First-principles data

Task: estimate the r2SCAN result for Ti6C2N (P42/mnm).
Answer: density 4.68 g/cm³, energy above competing phases 4 meV/atom, cohesive energy 6.33 eV/atom and states at Fermi level 0.57 per eV per atom

Q: What does r2SCAN give for BaAg7FeV7F48 (C2/m)?
A: The density is 3.91 g/cm³, the energy above competing phases is 30 meV/atom and the cohesive energy is 4.18 eV/atom.

Task: estimate the r2SCAN result for Ta2ZrMgO8 (C2/c, #15).
Answer: density 7.28 g/cm³, energy above competing phases 1 meV/atom and cohesive energy 7.13 eV/atom

Q: What does r2SCAN+rVV10 give for Sc2Pr2BaO7 (P42/mnm, #136)?
A: The density is 6.02 g/cm³ and the energy above competing phases is -35 meV/atom.

Q: What does r2SCAN give for IrAgO3 (F-43m, #216)?
A: The density is 9.05 g/cm³, the energy above competing phases is 23 meV/atom, the cohesive energy is 4.30 eV/atom and the states at Fermi level is 0.37 per eV per atom.

Q: What does r2SCAN+U give for Cu31SmCa16O64 (P-1, #2)?
A: The density is 5.06 g/cm³.

Q: What does r2SCAN give for Be13BCl5F24 (Cm, #8)?
A: The density is 2.04 g/cm³ and the cohesive energy is 5.05 eV/atom.

Task: estimate the r2SCAN+rVV10 result for SnZnCs2S4 (C2, #5).
Answer: density 3.80 g/cm³, energy above competing phases 24 meV/atom and cohesive energy 3.47 eV/atom

Experiment gives Sr2RuO4 (I4/mmm) a density of 5.911 g/cm³ (K2NiF4 type).
Q: What does r2SCAN give for K2NiF4-type distrontium ruthenate?
A: The density is 5.88 g/cm³, the energy above competing phases is -11 meV/atom, the cohesive energy is 5.39 eV/atom and the states at Fermi level is 0.22 per eV per atom.

Q: What does r2SCAN give for Nb3CeO9 (Pna21, #33)?
A: The density is 5.95 g/cm³, the energy above competing phases is -1 meV/atom and the cohesive energy is 6.88 eV/atom.

When UNa2SiO6 (I41/acd) is measured, the density is 4.85 g/cm³ (single crystal).
Task: estimate the r2SCAN result for UNa2SiO6 (P21/m, #11).
Answer: density 4.78 g/cm³, energy above competing phases 39 meV/atom and cohesive energy 5.79 eV/atom

Task: estimate the r2SCAN result for Sc4SiTe4 (I4/m, #87).
Answer: density 4.84 g/cm³, energy above competing phases 175 meV/atom, cohesive energy 4.46 eV/atom and states at Fermi level 0.43 per eV per atom

Q: What does r2SCAN give for Ni2Zr5Sb (I4/mcm, #140)?
A: The density is 7.23 g/cm³, the energy above competing phases is 79 meV/atom, the cohesive energy is 5.50 eV/atom and the states at Fermi level is 0.87 per eV per atom.

Q: What does r2SCAN give for Pd2Cu8Be9Pb (P4/nmm)?
A: The density is 7.45 g/cm³, the cohesive energy is 3.97 eV/atom and the states at Fermi level is 0.247 per eV per atom.

In the lab, NbS3 (distorted ZrSe3 type, P-1) shows a density of 4.143 g/cm³.
Q: What does r2SCAN+rVV10 give for niobium trisulfide-HP (P21/m, #11)?
A: The density is 4.16 g/cm³, the energy above competing phases is -37 meV/atom, the cohesive energy is 4.97 eV/atom and the states at Fermi level is 0.11 per eV per atom.

Task: estimate the r2SCAN result for V5B2HSe (I4/mcm, #140).
Answer: density 6.51 g/cm³, energy above competing phases 76 meV/atom, cohesive energy 5.17 eV/atom and states at Fermi level 0.58 per eV per atom

Task: estimate the r2SCAN result for CrTi3N4 (Pm-3m).
Answer: density 5.59 g/cm³, energy above competing phases 20 meV/atom, cohesive energy 6.24 eV/atom and states at Fermi level 0.38 per eV per atom

Q: What does r2SCAN+rVV10 give for Rh2Ge3Te3 (P1, #1)?
A: The density is 7.44 g/cm³, the energy above competing phases is 47 meV/atom and the cohesive energy is 4.30 eV/atom.

Task: estimate the r2SCAN result for Y15Ge32 (P321).
Answer: density 5.89 g/cm³, energy above competing phases 46 meV/atom, cohesive energy 4.57 eV/atom and states at Fermi level 0.22 per eV per atom

Experiment gives FeAs2 (Pnnm) a density of 7.4 g/cm³ (loellingite).
Q: What does r2SCAN give for iron diarsenide (Pnnm, #58)?
A: The density is 7.60 g/cm³, the energy above competing phases is -42 meV/atom and the cohesive energy is 3.60 eV/atom.

Q: What does r2SCAN give for perovskite mercury titanate (R-3c, #167)?
A: The density is 8.62 g/cm³, the energy above competing phases is 73 meV/atom and the cohesive energy is 4.82 eV/atom.

Q: What does r2SCAN+rVV10 give for In4SbAs3 (P-43m, #215)?
A: The density is 5.63 g/cm³, the energy above competing phases is 18 meV/atom and the cohesive energy is 3.12 eV/atom.

Q: What does r2SCAN give for YPd2Si (Pnma)?
A: The density is 7.82 g/cm³, the energy above competing phases is -12 meV/atom, the cohesive energy is 5.25 eV/atom and the states at Fermi level is 0.36 per eV per atom.

Task: estimate the PBEsol result for AuTa4C2 (P63/mmc, #194).
Answer: density 15.88 g/cm³, energy above competing phases 9 meV/atom and states at Fermi level 0.44 per eV per atom

Q: What does r2SCAN give for W2CrO6 (P42/mnm, #136)?
A: The density is 8.96 g/cm³, the cohesive energy is 6.29 eV/atom and the states at Fermi level is 0.045 per eV per atom.

Experimentally, La2Hf2O7 (Fd-3m) has a density of 7.84 g/cm³ (pyrochlore).
Task: estimate the r2SCAN result for pyrochlore lanthanum hafnate.
Answer: density 7.93 g/cm³, energy above competing phases -70 meV/atom and cohesive energy 7.53 eV/atom

Q: What does r2SCAN give for Pd4KRb (F-43m, #216)?
A: The density is 7.40 g/cm³, the energy above competing phases is 45 meV/atom, the cohesive energy is 2.99 eV/atom and the states at Fermi level is 0.63 per eV per atom.

Experiment gives CdO (Fm-3m) a density of 8 g/cm³ and a cohesive energy of 3.1916 eV per atom (cubic, 0 K).
Q: What does r2SCAN give for cadmium oxide (Fm-3m, #225)?
A: The density is 8.18 g/cm³, the energy above competing phases is -339 meV/atom and the cohesive energy is 3.21 eV/atom.

When V (Im-3m) is measured, the density is 6.11 g/cm³ (bcc) and the cohesive energy is 123 kcal/mol (298 K).
Q: What does r2SCAN give for body-centered cubic vanadium?
A: The density is 6.38 g/cm³, the energy above competing phases is 0 meV/atom, the cohesive energy is 4.67 eV/atom and the states at Fermi level is 1.67 per eV per atom.

Q: What does r2SCAN give for δ-NiIn (Pm-3m)?
A: The density is 9.54 g/cm³, the energy above competing phases is 110 meV/atom, the cohesive energy is 3.62 eV/atom and the states at Fermi level is 0.43 per eV per atom.

In experiments on NaSbO3 (R-3), the density is 4.82 g/cm³ (brizziite, specific gravity).
Task: estimate the r2SCAN+rVV10 result for ilmenite sodium antimonate (R-3, #148).
Answer: density 5.01 g/cm³, energy above competing phases -75 meV/atom and cohesive energy 4.33 eV/atom

Task: estimate the r2SCAN result for orthorhombic ZnGeN2 (Pna21).
Answer: density 6.05 g/cm³, energy above competing phases -231 meV/atom and cohesive energy 4.04 eV/atom